| formula | symmetry | method | net magnetization [μB per atom] |
|---|---|---|---|
| intermetallic Ti₄VAu₃ | P4/mmm, No. 123 | r²SCAN | 0.12 |
| BrCaFeO₂ | C2/m, No. 12 | r²SCAN+U | 0.00 |